Calculated properties

1. ordered PbCd<sub>0.5</sub>Hg<sub>0.5</sub>S<sub>1.5</sub>Se<sub>0.5</sub> in R3m, 1 + 1 superlattice: r2SCAN meta-GGA electron effective mass m* 0.22 mₑ
2. LiAuSe in Cmcm: r2SCAN meta-GGA electron effective mass m* 0.41 mₑ
3. SrLi<sub>2</sub>O<sub>2</sub> in I4<sub>1</sub>/amd: vdW-DF2 electron effective mass m* 0.44 mₑ
4. Ga2AlInPAs3 in Pm, 3 + 3 superlattice: r2SCAN meta-GGA electron effective mass m* 0.08 mₑ
5. Cs<sub>2</sub>MnCdBr<sub>6</sub> in P-6m2, 2 + 2 superlattice: SOGGA (remark: not the ground state) electron effective mass m* 2.51 mₑ
6. Sr<sub>2</sub>H<sub>2</sub>O<sub>2</sub>ClBr in P3m1: DFT-LDA electron effective mass m* 0.36 mₑ
7. Rb<sub>2</sub>Pt<sub>3</sub>Se<sub>4</sub> in Fmmm: r2SCAN meta-GGA electron effective mass m* 0.68 mₑ
8. Sr<sub>2</sub>La<sub>2</sub>LiCuS<sub>2</sub>Te<sub>4</sub> in Amm2, 1 + 1 superlattice: r2SCAN meta-GGA electron effective mass m* 0.50 mₑ